1. Ba1 Hf2 O6 Sn1 (#123): MACE-MPA-0 (machine-learned potential) shear modulus (Hill average) 77.31 GPa, Young's modulus (Hill average) 201.0 GPa, elastic constant C11 305.7 GPa, elastic constant C12 99.68 GPa, elastic constant C13 95.29 GPa, elastic constant C33 314.6 GPa
2. ordered Ge₀.₅Si₀.₅O₂ (#65), +1.2% uniaxial strain along [100]: DFT-PBE longest distance from O to its first shell of neighbours 1.962 Å, mean transverse strain -0.128 %